amorphous InGaZnO4, Ga atom (bonded to 4 O; to 6 O without the defect; 2.34 Å from the defect) at an O vacancy (charge +2; the missing O was bonded to 3 In and 1 Ga; nearest metals In at 2.1 Å, Ga at 2.3 Å, In at 2.5 Å, In at 3.0 Å and Ga at 3.3 Å) by r²SCAN (remark: such values missed their lab check; a learned potential made the glass; includes a lasting rearrangement of the glass) → quadrupole interaction constant C_Q of the ⁷¹Ga nucleus -20.0 MHz, ηQ 0.21